CuBe$_{4}$ (I4/m) / r2SCAN meta-GGA / energy of formation -0.1 eV/atom
BaSr$_{2}$Ge$_{3}$O$_{9}$ (P$\bar{1}$) / r2SCAN meta-GGA / energy of formation -2.5 eV/atom
PrB$_{2}$C$_{2}$ (P4/mbm) / r2SCAN meta-GGA / energy of formation -0.5 eV/atom
In4SeS3 (Pm) / r2SCAN+rVV10 / energy of formation -0.7 eV/atom